Calculations on CrLi₂O₂ (Immm) with DFT-HSE06 yield a theoretical energy band gap of 3.37 eV.